| crystal | symmetry | system | theory | result |
|---|---|---|---|---|
| LiVC2O6 | R-3 | - | PET-OMat-S (machine-learned potential) | volume 9.7 Å3/atom |
| TaW3S7Te | P3m1 | -1.5% [11-20] uniaxial strain | r2SCAN+D3(BJ) | length of lattice vector a 3.245 Å; c 25.17 Å; density 7.920 g/cm3; nearest-neighbor distance averaged over all atoms 2.441 Å; smallest first-neighbour distance of sulfur 2.395 Å; distance from sulfur to the furthest atom in its first coordination sphere 2.454 Å |